HSE06 hybrid DFT predicts that rhombohedral Sc$_2$InGaN$_4$ (No. 160) (uniaxial strain ε = +2.4% along [0001]) has a calculated smallest direct gap of 2.483 eV.